DFT results

Gd3ScO6 in Cmc21
functional: r2SCAN, at 300 K with vibrations
V(300 K) from r2SCAN with phonon contributions: 14.22 Å³/atom